First-principles data

Q: What does PBEsol+SOC give for the (100) surface of PuOs2Si2 (space group I4/mmm) (6.1 Å film)?
A: The work function is 4.4 eV.

Task: estimate the r²SCAN result for the (0 1 0) face of TiTaPtAl₃ (space group No. 38) (slab thickness = 11.6 Å).
Answer: work function 4.2 eV

Task: estimate the HSE result for the (1 0 0) face of marcasite-type RuN₂ (slab thickness = 6.1 Å).
Answer: work function 4.7 eV

Task: estimate the GGA-PBEsol result for the (110) surface of Co2PtCu2 (space group Immm) (6.3 Å film).
Answer: work function 5.2 eV

Task: estimate the optB86b-vdW result for a sheet of Mo2SeTe3 (space group Pm) (3 layers) (remark: doubtful).
Answer: work function 4.6 eV

Task: estimate the r²SCAN+SOC result for the (10-11) face of Ta₆V₇ (space group No. 166) (slab thickness = 4.3 Å).
Answer: work function 4.1 eV

Task: estimate the HSE result for the (0 0 1) face of Sc₂Hf₂N₃ (space group No. 12) (slab thickness = 10.8 Å).
Answer: work function 3.0 eV

Task: estimate the r²SCAN result for the (111) surface of Ag3Te (space group Pm-3m) (9.8 Å film).
Answer: work function 4.5 eV

Task: estimate the AM05 result for the (100) surface of LaZrSi (space group P4/nmm) (4.3 Å film).
Answer: work function 1.6 eV

Q: What does r²SCAN give for a (100) thin film of BaFeSi₃ (thickness ≈ 8 Å, indices referred to the ordered cell, Ni substituted for the outermost Fe)?
A: The work function is 3.2 eV.

Task: estimate the N12 result for a (001) thin film of MoRu₆ (~12 Å slab cut parallel to the {210} planes of the cubic parent structure).
Answer: work function 4.0 eV

Task: estimate the HSE result for a (11-20) film of NbPtCu (about 9 Å thick, with Ni for the outermost Cu).
Answer: work function 4.6 eV